{"compound": "Ag37Bi2", "space_group": "P-3", "system": "(10-10) slab, slab: large", "method": "learned potential, on a structure that it relaxed and DFT didn't", "S adsorption energy from a machine-learned potential (geometry optimized with that potential, not DFT) [eV]": -0.84}